First-principles data

MgFeGe2O6 (C2/c, no. 15) | hybrid DFT (HSE06) | calculated least direct gap 1.79 eV
ThFe4Al8 (I4/mmm, no. 139) | DFT (r2SCAN) | permittivity at 633 nm (ε1) 3.6 | permittivity at 633 nm (ε2) 25